At the LMBJ level, MgO in Pm-3m (at 4 GPa) shows an electron effective mass m* of 0.38 m₀.

According to rMS-RPBEl, CaInSbSe in R3m has an electron effective mass m* of 0.06 m₀.

According to HSE06+D3(BJ), C₂H₆Br₅SeTa in Cmc2₁ (remark: doubtful) has an electron effective mass m* of 3.28 m₀.

According to mTASK, AgCd2AlS4 in Ama2 has an electron effective mass m* of 0.27 m₀.